DFT results

Calculations on the reaction OH* + PhCOOH → C7H5O2* + H2O (PhCOOH = benzoic acid) on amorphous HfO2 surface bearing 6.7 OH groups per nm² (cell footprint 1.19 nm²) with rev-vdW-DF2//r2SCAN+rVV10 (remark: not checked against measurements; one patch of a glass that a learned potential made; other bonds change too) yield a reaction energy from the separated reactants to the separated products of 0.20 eV and a ΔE_des (gaseous product) of 1.60 eV.
With r2SCAN+rVV10, we obtain for HF/Si(100) at a coverage of 6.8 HF per nm², starting from the clean p(2×2) buckled-dimer surface (simulation cell with a 1.18 nm² cross-section parallel to the surface) (remark: a rebuilt layer, which a real surface needn't reach) a nbb,broken per simulation cell of 6.
Calculations on the first intermediate in the aqueous cleavage of the Si-N bond of Si(OH)2-NH in the ring Si(OH)2NH(SiH2NH)3 (a cluster model of silicon nitride) by F⁻ (3 further explicit waters, etchant at 1 mol/L, associative path; at this point: adduct) with B3LYP-D4/C-PCM yield a length of the Si–N bond to the leaving group of 1.740 angstrom, an interatomic distance between Si and F in the new bond of 1.834 angstrom and an entering group–reaction centre–leaving group bond angle of 86 degrees.
Calculations on the reaction HF* + O* → OH* + F* on Rh(111) with rev-vdW-DF2 (remark: this method missed its lab check; a lower minimum lies just before the saddle; the top lies below the separated reactants or products) yield an activation energy relative to the separately adsorbed reactants of 0.05 eV.
With ωB97M-V/SMD//B3LYP-D4 with no outer waters, we obtain for the aqueous conversion of [Bi(NH3)2(OH)(H2O)3]²⁺ (roughly octahedral, singlet) to [Bi(NH3)2(OH)(H2O)2]²⁺ (square pyramidal, singlet) (water gained or lost referenced to the liquid) (remark: not checked against measurements) a ΔG° at 25 °C of -2.3 kJ/mol.
Calculations on the gas-phase dissociative electron attachment e⁻ + RuMeF → RuMe⁻ + F with r2SCAN-D4//ωB97X-D3(BJ) (remark: not checked against measurements) yield a 0 K thermochemical threshold energy of 3.93 eV.
Calculations on a P interstitial defect (P(i)) in zincblende GeSi with DD-RSH-CAM (remark: a lower state may be missing; a charge may not be stable; this method missed its lab check on levels) yield a ZPL energy for electron capture by the +1 charge state of 0.53 eV, an E_rel (e⁻ capture at q = +1) of 0.47 eV, a mean energy of the phonons coupled to electron capture by a center of charge +1 of 17 meV, a lower-bound estimate of the Huang–Rhys parameter S for electron trapping in charge state +1 of 28.5 and a classical barrier for nonradiative electron capture in the +1 charge state of 0.00 eV.
With LAK on r2SCAN geometries, we obtain for a Zn atom (bonded to 4 O and 1 H; to 5 O without the defect; 1.76 Å from the defect) at interstitial H (charge -1; as H on metal; nearest metals Zn at 1.6 Å, Zn at 1.8 Å, Ga at 2.8 Å, Ga at 3.0 Å and In at 3.1 Å) in amorphous InGaZnO4 cooled from the melt at 3 K/ps (remark: such values missed their lab check; a learned potential made the glass; usually not the lowest form at this charge) a C_Q (e²qQ/h) of ⁶⁷Zn of 20.9 MHz.
Calculations on Sc at the Si position (Sc(Si)) in α-Si3N4 (6c Wyckoff site, 4 N neighbors at an average of 1.74 Å, chemical potentials referenced to the elemental phases (Δμi = 0)) with HSE06 hybrid DFT (remark: a hybrid suits this metal reservoir poorly; not checked against measurements) yield a defect formation enthalpy with the Fermi energy at midgap of -0.18 eV, an energetically most favorable charge state, Fermi level halfway between VBM and CBM of -1 e, a formation energy at the VBM for charge state +1 of 1.11 eV and a formation energy at the VBM for charge state -1 of 2.89 eV.
Calculations on one H2O molecule in carbon-doped oxide (SiCOH) with one CH3 for every three Si (amorphous Si30C10O55H30 model) (energetically preferred site in one glass model, centered 2.59 Å from the nearest atom of the unperturbed network, closest approach H–O at 2.01 Å, guest at rest) with r2SCAN+rVV10 (remark: the glass is a bond-switching model) yield a rigid-host harmonic ω_max of the guest of 3820 cm-1, an ω_harm of the guest (2nd highest mode, fixed host) of 3700 cm-1, an ω_harm of the guest (3rd highest mode, fixed host) of 1620 cm-1, a 4th highest harmonic frequency from the guest-only partial Hessian of 490 cm-1, a 5th highest harmonic frequency from the guest-only partial Hessian of 340 cm-1 and a 6th highest harmonic frequency from the guest-only partial Hessian of 280 cm-1.
Calculations on LaPd2Si2 (I4/mmm, no. 139) with LAK (remark: not checked against measurements) yield a ballistic conductance per unit area across the (001) plane of 0.734 ×10¹⁵ S/m², a ballistic conductance per unit area across the (100) plane of 0.524 ×10¹⁵ S/m², a ballistic conductance per unit area across the (110) plane of 0.511 ×10¹⁵ S/m², a ballistic conductance per unit area across the (101) plane of 0.583 ×10¹⁵ S/m², a ballistic conductance per unit area across the (111) plane of 0.542 ×10¹⁵ S/m² and a ballistic conductance per area, mean over all planes of 0.613 ×10¹⁵ S/m².
Calculations on a Zn atom (bonded to 4 O; 2.55 Å from the defect) at interstitial H (charge +1; as a hydroxyl; nearest metals Zn at 2.5 Å, Zn at 2.5 Å, Zn at 2.5 Å, Zn at 2.6 Å and Zn at 2.7 Å) in amorphous In-Zn oxide (In:Zn = 1:5) with r2SCAN meta-GGA (remark: such values missed their lab check; a learned potential made the glass) yield a C_Q (e²qQ/h) of ⁶⁷Zn of 27.6 MHz and an asymmetry parameter of the nuclear quadrupole interaction of 0.32.
Calculations on the reaction O-H* + Si(nPr)Cl3 → O-Si(nPr)Cl2* + HCl (Si(nPr)Cl3 = trichloro(propyl)silane) on amorphous Al2O3 surface bearing 7.2 OH groups per nm² (cell footprint 1.11 nm²) with ωB97M-V//r2SCAN+rVV10 (remark: r2SCAN+rVV10 missed its lab check on barriers; one patch of a glass that a learned potential made; other bonds change too; the slab has a lower form) yield a TS energy relative to separated reactants of -0.82 eV.
With r2SCAN on HSE06 geometries, we obtain for a H interstitial defect adjacent to a Si vacancy (H(i)–V(Si)) in sinoite (Si2N2O) (defect charge -2, electron spin 1/2, point symmetry ~C1) a net spin magnetization summed over all H sites of 0.00 electrons, a net spin magnetization summed over all N sites of 0.96 electrons, a net spin magnetization summed over all O sites of 0.02 electrons and a net spin magnetization summed over all Si sites of 0.02 electrons.
With r2SCAN meta-GGA, we obtain for an O atom (bonded to 1 Ga and 3 Zn; 3.00 Å from the defect) at an O vacancy holding one H (charge -1; as H on metal; the missing O was bonded to 2 Ga and 1 Zn; nearest metals Ga at 1.8 Å, Zn at 1.9 Å, Ga at 2.7 Å, Ga at 3.1 Å and Ga at 3.4 Å) in In-Ga-Zn oxide (amorphous, 1:1:4 metal atomic ratio) (remark: not checked against measurements; a learned potential made the glass; it may ionize in a larger cell; metals trap two of the electrons, and in HSE06 such forms are almost never as stable as charge +1; without the cell's charged background, about 0.2 eV higher per unit of positive charge; with the core hole its sign may differ) an initial-state contribution to the O 1s binding energy shift from the average over O atoms in the defect-free film of -0.04 eV and a ΔEB(O 1s, initial state) with respect to the same site in the defect-free cell of -0.34 eV.
Calculations on the gas-phase protolysis CoCp2 + HCOOH → Co(HCOO)Cp + CpH with ωB97M-V//ωB97X-D3(BJ) (remark: this method missed its lab check on activation energies; part of the path wasn't followed, so the barrier may be higher) yield a ΔH‡ for the quartet channel at T = 298 K referenced to the isolated reactants of 51.3 kJ/mol.
Calculations on Co at the Al position (Co(Al)) in zincblende AlP (charge state -1, 3 unpaired electrons) with r2SCAN meta-GGA yield an off-center displacement of Co of 0.00 angstrom.
With r2SCAN on r2SCAN+rVV10 geometries, we obtain for a slab model of the tetragonal Hf0.5Zr0.5O2 (110) surface (P42/nmc, free-standing, 6 cation layers) (indexing cell: 3.6 × 3.6 × 5.2 Å, cation order: alternating Hf/Zr planes, HCl coverage: 2 per 26 Å² cell on each face) (remark: not checked against measurements; it may have no barrier to the lower form; only metastable) a surface energy σ (mean of both faces, relative to the crystal and free HCl at 0 K) of 0.00 J m-2, an E_rel w.r.t. monoclinic P21/c bulk and HCl(g) at 0 K of 115.1 meV per cation and an E_ads per HCl on the clean slab (negative if exothermic) of -1.568 eV.
Calculations on the gas-phase reaction ZrCpI3 → ZrCpI2 + I with a collision-limit estimate on CCSD(T)//PBE0-D3(BJ) (remark: not checked against measurements) yield a log10 of the upper-bound first-order rate constant (s⁻¹) in the high-pressure limit at 200 °C of -18.2, a log10 of the upper-bound first-order rate constant (s⁻¹) in the high-pressure limit at 300 °C of -12.1 and a log10 of the upper-bound first-order rate constant (s⁻¹) in the high-pressure limit at 400 °C of -7.9.
Calculations on the ligand transfer F* + Hacac → acac* + HF, which hands acac to a top Sc atom (originally bonded to 5 F) on ScF3(100) surface at its five-coordinated site (simulation cell with a 1.62 nm² cross-section parallel to the surface) with transition-state theory on ωB97M-V//r2SCAN+rVV10 (remark: r2SCAN+rVV10 missed its lab check on barriers; a higher saddle may lie on the way; a lower path may exist; the products lie above the transition state) yield a log10 of the unimolecular rate constant in s⁻¹ at 150 °C, adsorbed state to transition state of 1.3, a log10 of the unimolecular rate constant in s⁻¹ at 250 °C, adsorbed state to transition state of 3.3 and a log10 of the unimolecular rate constant in s⁻¹ at 350 °C, adsorbed state to transition state of 4.7.
With B2GP-PLYP-D3(BJ)//ωB97X-D3(BJ), we obtain for dissociative electron attachment to gas-phase TaF3(NH2) yielding F⁻ and TaF2(NH2) (remark: not checked against measurements) a 0 K thermochemical threshold energy of 2.40 eV.
Calculations on the reaction GaCH3(g) + NH2* → NH(GaH(CH3))* (insertion in a surface bond) at a surface Ga atom on otherwise H-covered GaN(0001) (H on three top atoms in four, a neighbouring Ga bears H, 1.05 nm² cell) with transition-state theory on r2SCAN+rVV10 (remark: not checked against measurements; a higher saddle may lie on the way; the surface rearranged as it relaxed) yield a decadic logarithm of the rate per available site in 1/s, from the gas phase over the barrier, at 1 Torr and 1100 °C of 4.0, a log10 of the rate coefficient in s⁻¹ for crossing the barrier out of the adsorbed state at 700 °C of 0.7, a log10 of the rate coefficient in s⁻¹ for crossing the barrier out of the adsorbed state at 900 °C of 2.8 and a log10 of the rate coefficient in s⁻¹ for crossing the barrier out of the adsorbed state at 1100 °C of 4.3.
Calculations on the reaction O-InMe2* + O3 → O-InMe(OOOMe)* (oxidant's insertion; following O-H* + InMe3 → O-InMe2* + CH4; the grafted In is bonded to one O and one OH of the surface) on low-cristobalite SiO2(101) with 4.9 single silanol groups per square nanometre (cell cross-section 1.63 nm² parallel to the surface) with r2SCAN+rVV10 yield a ΔZPE of the transition state relative to the separated reactants of -0.03 eV and a zero-point energy correction to the reaction energy from the separated reactants to the product of 0.16 eV.
Calculations on Pca2₁ HfO2 with 3.12% Ca on cation sites, compensated by vacancies on 1.56% of O sites ((111) thin film, in-plane biaxial strain -1%, one Hf31CaO63 quasirandom supercell, homogeneous ferroelectric switching along the polar/spacer layer-exchange path) with DFT-LDA (remark: not checked against measurements) yield a barrier height for polarization switching of 70.3 meV per formula unit, an energy of the switched state referenced to the as-built state, dopants staying on the same sites of 25.4 meV per formula unit and a ferroelectric polarization Ps along c, half of the total reversal 2P_s of 54.4 μC/cm².
Calculations on the second transition state in the aqueous cleavage of the Si-O bond of Si(CH3)2(OH)-OSi(OH)3 (a cluster model of a low-k organosilicate) by acid hydrolysis with H3O⁺ (3 further explicit waters, etchant at 1 mol/L, associative path; at this point: Si-O breaks) with B3LYP-D4/C-PCM yield a length of the Si–O bond to the leaving group of 2.239 angstrom and a magnitude of the imaginary frequency ν‡ of 79 cm-1.
Calculations on Ni6 cluster on freestanding monolayer MoS2 with one in 16 top S atoms missing (unreacted with the surface) with rev-vdW-DF2 (remark: the same calculation in r2SCAN+rVV10 missed its lab check; the flat form isn't level) yield an energy of the heaped or upright form less the flat-lying form of -0.28 eV.
Calculations on Zr3Te (I-4) (r2SCAN structure) with PBEsol + Boltzmann transport with a constant mean free path (remark: the same calculation in r2SCAN missed its lab check) yield a single-band carrier concentration at 295 K from the absolute value of the mean RH of 2.36 ×10²² cm⁻³ and a Hall mobility per nm of mean free path at 295 K of 0.644 cm² V⁻¹ s⁻¹.
With r2SCAN+rVV10, we obtain for the reaction O(surface) + F2(g) → 2 F(surface) + 1/2 O2(g) on initially bare MgO(100), after replacing 0.7 O per nm² by 2 F each (1.41 nm² cell) (remark: not checked against measurements) a mean energy change of the reaction on going from zero to this coverage of -4.63 eV.
Calculations on a nitrogen–boron divacancy (V(N)–V(B)) in BN (F-43m, no. 216) (charge +2, spin 1, about C3v symmetry, nucleus: B with 4 N at 1.53 to 1.58 Å, 1.53 Å from the atom with the most spin, mean of 3 alike) with HSE06 hybrid DFT (remark: the sign means little, as η is near 1) yield an e²qQ/h for ¹¹B of 0.29 MHz and a nuclear quadrupole coupling asymmetry η of 0.99.
Calculations on the elementary step CH4* + * → CH3* + H* on Ru(0001) with rev-vdW-DF2 (remark: this method missed its lab check) yield an ETS − EIS, with the adsorbed reactant as initial state of 0.64 eV and an apparent activation barrier, referenced to the gas-phase reactant of 0.52 eV.
Calculations on BaMg2Si2 (I4/mmm, no. 139) (DFT-r2SCAN optimised crystal structure) with r2SCAN+SOC yield a ballistic conductance per unit area across the (001) plane of 0.100 ×10¹⁵ S/m², a ballistic conductance per unit area across the (100) plane of 0.119 ×10¹⁵ S/m², a ballistic conductance per unit area across the (110) plane of 0.120 ×10¹⁵ S/m², a ballistic conductance per unit area across the (101) plane of 0.120 ×10¹⁵ S/m² and a ballistic conductance per unit area across the (111) plane of 0.120 ×10¹⁵ S/m².
Calculations on the transition state in the aqueous oxidation of the Si-H bond of Si(AsH2)(SiH3)(OH)-H (a cluster model of silicon with arsenic) by peracetic acid (3 further explicit waters, etchant at 1 mol/L, one-step oxidation; at this point: Si-O forms, H-O forms, Si-H breaks, O-O breaks and H transfer) with B3LYP-D4/C-PCM yield a length of the Si–H bond to the leaving group of 1.544 angstrom, a magnitude of the imaginary frequency ν‡ of 551 cm-1, a length of the partially formed Si-O bond of 1.876 angstrom and an angle between the forming bond and the leaving-group bond of 61 degrees.